r²SCANh predicts that Si11As4 (F-43m) has a calculated least direct gap of 1.29 eV, a density of 3.23 g/cm³ and an energy above competing phases of 42 meV/atom.
DFT-HSE06 gives InLiTe2 (Pna21) a calculated least direct gap of 2.35 eV. In experiments on InLiTe2 (tetragonal, I-42d), the band gap is 1.5 eV (direct).